DFT results

Ba2Sr2O3 [Cmm2] / AM05 (remark: doubtful) / mean electron mass: 0.31 electron masses